First-principles data

| compound | space group | theory | result |
|---|---|---|---|
| NiGaSi | P4/nmm | r2SCAN meta-GGA | atomic volume 13.8 A^3/atom |
| Nb2PdAl3 | P63/mmc | r2SCAN meta-GGA | imaginary part of the interband dielectric function at 0.5 eV 56; imaginary part of the interband dielectric function at 0.75 eV 56; imaginary part of the interband dielectric function at 1 eV 47; imaginary part of the interband dielectric function at 1.25 eV 36; imaginary part of the interband dielectric function at 1.5 eV 25; imaginary part of the interband dielectric function at 2 eV 23 |
| Ni3Mn2Nb(PO4)6 | P1 | r²SCAN+U | slope of Eg versus pressure 12.2 meV/GPa; computed volumetric deformation potential of the energy gap -1.29 eV; computed direct-gap volume deformation potential aV -0.33 eV; d ln μ/d ln V of the magnetic moment μ 0.91; incompressibility K 106 GPa |
| GdOs2 | P63/mmc | r2SCAN meta-GGA | d ln μ/d ln V of the magnetic moment μ 0.38; incompressibility K 216 GPa |
| KSrLaBr6 | P-31c | HSE06 hybrid DFT | computed smallest direct gap 5.67 eV; computed band gap in the presence of spin-orbit coupling 5.48 eV; computed minimum vertical band gap in the presence of SOC 5.61 eV |
| Rb3HfS3 | C2/m | r²SCAN+rVV10 | hole eff. mass (4° from bc-plane normal) 0.46 mₑ; hole effective mass at 4° from the c axis 1.6 mₑ |
| C3H11MnNO8P2 | P-1 | r²SCAN+U+rVV10 shifted to the HSE06 gap | n(589 nm) at 37° from c 1.63; index of refraction at 41° to the b-axis for a wavelength of 589 nm 1.64; refractive index at 589 nm for light polarized at 13° to a 1.66 |
| In3AsS2 | Immm | r2SCAN meta-GGA | 450 nm reflectance 36 %; 550 nm reflectance 24 %; 633 nm reflectance 28 %; 650 nm reflectance 35 % |
| Pt2PdAl | Fmmm | r2SCAN meta-GGA | bulk modulus K 216 GPa |
| Pt3AgAu2 | P-3m1 | r2SCAN meta-GGA | formation energy per atom -0.01 eV/atom |
| Zr2Pd8Si | Immm | r2SCAN meta-GGA | formation energy per atom -0.72 eV/atom |
| InTeSe | P21/c | r²SCAN+rVV10 | electron effective mass along b 0.25 mₑ; mn* at 4° to the bc-plane normal 0.29 mₑ; electron effective mass along a direction 4° from [001] 0.49 mₑ |
| Mg2TeS | I-42d | r²SCAN+rVV10 | elastic stiffness C11 60.8 GPa; elastic stiffness C12 42.5 GPa; elastic stiffness C13 42.6 GPa; elastic stiffness C33 60.5 GPa; elastic stiffness C44 25.0 GPa; elastic stiffness C66 23.7 GPa |
| Mg5Ga3 | Cmmm | r2SCAN meta-GGA | 450 nm reflectance 80 %; 550 nm reflectance 80 %; 633 nm reflectance 77 %; 650 nm reflectance 77 % |
| AgNi(CO3)2 | C2/c | r²SCAN+U shifted to the HSE06 gap | computed E_onset − Eg 0.08 eV; direct-transition absorption onset at α = 10 × 10⁴ cm⁻¹ 1.85 eV; direct-transition absorption coefficient α(589 nm) 15 per μm; η_max of an ideal 0.5 μm thick solar cell (direct transitions only) 25.2 % |
| WAlGe | Fdd2 | r2SCAN meta-GGA | computed band gap in the presence of spin-orbit coupling 0.00 eV |
| YMgSi3 | Cmcm | r2SCAN meta-GGA | elastic stiffness C11 116 GPa; elastic stiffness C12 45.4 GPa; elastic stiffness C13 58.3 GPa; elastic stiffness C22 103 GPa; elastic stiffness C23 71.0 GPa; elastic stiffness C33 174 GPa |
| Ca8RhAu2 | C2/m | r2SCAN meta-GGA | DOS at the Fermi level 0.89 per eV per atom |
| Tl2Cd(CO3)2 | R-3m | HSE06 hybrid DFT | computed VBM–CBM gap 4.50 eV |
| Hf6MnSn2 | P-62m | r2SCAN meta-GGA | number of electrons in occupied 5d states per Hf atom 3.1; hafnium 5d band centre (filled states only, Fermi level at zero) -1.69 eV; number of electrons in occupied 3d states per Mn atom 5.7; manganese 3d band centre (filled states only, Fermi level at zero) -2.35 eV; number of electrons in occupied 5s states per Sn atom 1.3; tin 5s band centre (filled states only, Fermi level at zero) -8.03 eV |
| C32H20Cl4Cu2N2O8 | C2/m | r²SCAN+rVV10 | hole effective mass along [010] 1.1 mₑ |
| TiCr3Al2C2 | P3m1 | r2SCAN meta-GGA | largest local spin moment inside an integration sphere 1.44 μB |
| cubic Laves phase YCo2 | - | r2SCAN meta-GGA | CIELAB lightness 81; CIE a* -6; CIE 1976 b* coordinate 5; CIELAB chroma C* 7 |
| Y2Rh5Sb2 | P4/mmm | r2SCAN meta-GGA | DOS at EF with SOC 0.69 per eV per atom |